Sc2Se2S in C2/m by DFT (r2SCAN) => elastic constant C11 97.0 GPa, elastic constant C12 26.5 GPa, elastic constant C13 30.2 GPa, elastic constant C22 147 GPa, elastic constant C23 33.1 GPa, elastic constant C33 89.9 GPa
Mn17Si2C4 in P21/m by DFT (r2SCAN) => elastic constant C11 272 GPa, elastic constant C12 60.6 GPa, elastic constant C13 52.4 GPa, elastic constant C22 187 GPa, elastic constant C23 71.4 GPa, elastic constant C33 229 GPa